Simulation summary

ZrSiC2 [#156]
functional: PET-OMAD-S (machine-learned potential)
elastic constant C44: 31.02 GPa
Poisson's ratio (Hill average): 0.348
longitudinal speed of sound in a polycrystal: 7.126 km/s
transverse speed of sound in a polycrystal: 3.445 km/s
elastic Debye temperature: 487.4 K

BeCdSn2As4 [#82]
functional: GGA-PBEsol
elastic constant C44: 40.90 GPa
Poisson's ratio (Hill average): 0.279
longitudinal speed of sound in a polycrystal: 4.298 km/s
transverse speed of sound in a polycrystal: 2.378 km/s
elastic Debye temperature: 270.7 K

Na2Li2SSe [P4mm]
functional: PET-OMat-S (machine-learned potential)
elastic constant C44: 22.74 GPa
Poisson's ratio (Hill average): 0.215
longitudinal speed of sound in a polycrystal: 5.014 km/s
transverse speed of sound in a polycrystal: 3.022 km/s
elastic Debye temperature: 372.5 K

NiCuTe [#216]
functional: DFT-LDA
elastic constant C44: 26.74 GPa
Poisson's ratio (Hill average): 0.416
longitudinal speed of sound in a polycrystal: 4.254 km/s
transverse speed of sound in a polycrystal: 1.616 km/s
elastic Debye temperature: 216.8 K

PdAl4Si [I41/amd]
functional: SevenNet-0 (machine-learned potential)
elastic constant C44: 24.86 GPa
Poisson's ratio (Hill average): 0.407
longitudinal speed of sound in a polycrystal: 5.771 km/s
transverse speed of sound in a polycrystal: 2.289 km/s
elastic Debye temperature: 296.0 K

ZrVW2 [#123]
functional: SevenNet-l3i5 (machine-learned potential)
remark: doubtful: it relaxed to a cell whose proportions differ from the given one's by over 8%
elastic constant C44: 48.86 GPa
Poisson's ratio (Hill average): 0.404
longitudinal speed of sound in a polycrystal: 4.465 km/s
transverse speed of sound in a polycrystal: 1.793 km/s
elastic Debye temperature: 232.5 K

PtPbSbO6 [P312]
functional: MACE-MPA-0 (machine-learned potential)
elastic constant C44: 30.93 GPa
Poisson's ratio (Hill average): 0.251
longitudinal speed of sound in a polycrystal: 3.854 km/s
transverse speed of sound in a polycrystal: 2.223 km/s
elastic Debye temperature: 299.5 K

Ag5Cu [P4/mmm]
functional: EAM (force field)
elastic constant C44: 49.89 GPa
Poisson's ratio (Hill average): 0.364
longitudinal speed of sound in a polycrystal: 3.886 km/s
transverse speed of sound in a polycrystal: 1.796 km/s
elastic Debye temperature: 237.2 K

NaN3 [#140]
functional: PET-MAD-S 1.6 (machine-learned potential)
elastic constant C44: 8.77 GPa
Poisson's ratio (Hill average): 0.282
longitudinal speed of sound in a polycrystal: 4.965 km/s
transverse speed of sound in a polycrystal: 2.736 km/s
elastic Debye temperature: 391.0 K

ordered Cd0.8Mg0.2S0.2Te0.8 [#160]
functional: PET-MAD-S 1.6+D3(BJ) (machine-learned potential)
elastic constant C44: 10.25 GPa
Poisson's ratio (Hill average): 0.364
longitudinal speed of sound in a polycrystal: 3.344 km/s
transverse speed of sound in a polycrystal: 1.545 km/s
elastic Debye temperature: 162.9 K

Li3AgBr4 [#121]
functional: SevenNet-0 (machine-learned potential)
elastic constant C44: 8.73 GPa
Poisson's ratio (Hill average): 0.372
longitudinal speed of sound in a polycrystal: 2.943 km/s
transverse speed of sound in a polycrystal: 1.330 km/s
elastic Debye temperature: 148.4 K

YZn2Ga2 [#139]
functional: MACE-MPA-0 (machine-learned potential)
elastic constant C44: 50.73 GPa
Poisson's ratio (Hill average): 0.283
longitudinal speed of sound in a polycrystal: 4.649 km/s
transverse speed of sound in a polycrystal: 2.558 km/s
elastic Debye temperature: 321.1 K

ordered Zr0.5Ti0.5Ir3 [#123]
functional: PET-MAD-S 1.6 (machine-learned potential)
elastic constant C44: 211.7 GPa
Poisson's ratio (Hill average): 0.228
longitudinal speed of sound in a polycrystal: 5.098 km/s
transverse speed of sound in a polycrystal: 3.027 km/s
elastic Debye temperature: 405.5 K

ZrPd3Si2 [#191]
functional: PET-OMat-S (machine-learned potential)
elastic constant C44: 48.10 GPa
Poisson's ratio (Hill average): 0.391
longitudinal speed of sound in a polycrystal: 5.005 km/s
transverse speed of sound in a polycrystal: 2.121 km/s
elastic Debye temperature: 281.5 K

Ti2AlSb3 [#115]
functional: MACE-MPA-0 (machine-learned potential)
elastic constant C44: 49.64 GPa
Poisson's ratio (Hill average): 0.244
longitudinal speed of sound in a polycrystal: 4.994 km/s
transverse speed of sound in a polycrystal: 2.907 km/s
elastic Debye temperature: 351.1 K

CaMgAu2 [P4/mmm]
functional: PET-MAD-S 1.6 (machine-learned potential)
elastic constant C44: 31.72 GPa
Poisson's ratio (Hill average): 0.327
longitudinal speed of sound in a polycrystal: 3.286 km/s
transverse speed of sound in a polycrystal: 1.668 km/s
elastic Debye temperature: 202.9 K

CuScGeS4 [#82]
functional: PET-OMat-S (machine-learned potential)
elastic constant C44: 21.99 GPa
Poisson's ratio (Hill average): 0.345
longitudinal speed of sound in a polycrystal: 4.161 km/s
transverse speed of sound in a polycrystal: 2.024 km/s
elastic Debye temperature: 237.5 K

NaGaGe [#194]
functional: SevenNet-l3i5 (machine-learned potential)
elastic constant C44: 5.26 GPa
Poisson's ratio (Hill average): 0.327
longitudinal speed of sound in a polycrystal: 3.546 km/s
transverse speed of sound in a polycrystal: 1.799 km/s
elastic Debye temperature: 206.9 K

MoNiCu2 [#99]
functional: MACE-MPA-0 (machine-learned potential)
elastic constant C44: 104.1 GPa
Poisson's ratio (Hill average): 0.347
longitudinal speed of sound in a polycrystal: 5.202 km/s
transverse speed of sound in a polycrystal: 2.520 km/s
elastic Debye temperature: 361.0 K

ordered Na0.5Li0.5TaS2 [#164]
functional: PET-MAD-S 1.6 (machine-learned potential)
elastic constant C44: 51.03 GPa
Poisson's ratio (Hill average): 0.224
longitudinal speed of sound in a polycrystal: 4.911 km/s
transverse speed of sound in a polycrystal: 2.928 km/s
elastic Debye temperature: 377.3 K

Ni4AuIn3 [P4/mmm]
functional: SevenNet-l3i5 (machine-learned potential)
remark: doubtful: it relaxed to a cell whose proportions differ from the given one's by over 8%
elastic constant C44: 47.00 GPa
Poisson's ratio (Hill average): 0.431
longitudinal speed of sound in a polycrystal: 3.922 km/s
transverse speed of sound in a polycrystal: 1.368 km/s
elastic Debye temperature: 186.7 K

ordered Ga0.2Al0.8P [#119]
functional: GFN1-xTB (tight binding)
elastic constant C44: 48.45 GPa
Poisson's ratio (Hill average): 0.265
Vickers hardness (empirical estimate): 5.649 GPa
longitudinal speed of sound in a polycrystal: 6.766 km/s
transverse speed of sound in a polycrystal: 3.829 km/s
elastic Debye temperature: 454.9 K

Zr2Sn [#139]
functional: PET-OMAD-S (machine-learned potential)
elastic constant C44: 67.55 GPa
Poisson's ratio (Hill average): 0.376

NaKSeO4 [#82]
functional: SevenNet-0 (machine-learned potential)
elastic constant C44: 6.11 GPa
Poisson's ratio (Hill average): 0.369
longitudinal speed of sound in a polycrystal: 3.727 km/s
transverse speed of sound in a polycrystal: 1.700 km/s
elastic Debye temperature: 205.9 K